Simulation summary

c-boron nitride, Cu-on-B substitution, charge state 0, spin S = 1, roughly C2v local symmetry by r2SCAN on HSE06 geometries => net spin magnetization summed over all B sites 0.00 electrons, net spin magnetization summed over all Cu sites 0.75 electrons, net spin magnetization summed over all N sites 1.24 electrons